Computed values

r2SCAN with HSE06 band edges run on Ge3Mg2O8 in C2/m, O vacancy (V_O), 8j, frac. coords. 0.11 0.23 0.87 (remark: further charges may be stable) finished: unpaired electron count at charge +2 = 0.00, unpaired electron count at charge 0 = 0.00, unpaired electron count at charge -1 = 1
r2SCAN with HSE06 band edges run on Ag6Mo10O33 in P-1, O vacancy, site 2i at 0.11 0.67 0.02 (remark: further charges may be stable) finished: unpaired electron count at charge +2 = 0.00, unpaired electron count at charge +1 = 1, unpaired electron count at charge 0 = 0.00
r2SCAN+rVV10 with HSE06 band edges run on As3GeInZn in Cm, In vacancy (V_In), growth conditions giving the lowest defect formation energy (remark: further charges may be stable) finished: charge-state +1 formation energy (E_F at the VB maximum) = 1.90 eV, charge-state -1 formation energy (E_F at the VB maximum) = 2.14 eV, charge-state -2 formation energy (E_F at the VB maximum) = 2.95 eV, charge-state -3 formation energy (E_F at the VB maximum) = 3.38 eV
DFT (r2SCAN) run on Ce4NS3Cl3 in Cmc21, (110) surface, ending in S over 2 Cl finished: occupied surface-state energy relative to the VBM = 0.22 eV, direction-averaged surface stress (tensile positive) = 0.5 N/m